Simulation summary

Task: estimate the AM05 result for Li2IrO3 (C2/m) (+3% uniaxial strain along [001]).
Answer: magnetic moment per atom 0.17 μB per atom

Q: What does Stillinger-Weber (force field) give for ordered Cd₀.₂₅Hg₀.₂₅Zn₀.₅S (Cm) (ε_biax = -1.2% in the (010) plane)?
A: The strain energy is 2.906 meV per atom and the average in-plane normal stress (+ tensile, − compressive) is -1.766 GPa.

Q: What does PBE0@PBE give for Cd₂SnMgS₄ (cadmium tin magnesium sulfide) (Pmm2)?
A: The calculated E_gap is 2.56 eV.

Q: What does PET-OMat-S (machine-learned potential) give for CuSbS2 (R-3m)?
A: The min. optical phonon freq. at Γ (imag. as negative) is -51.62 cm-1.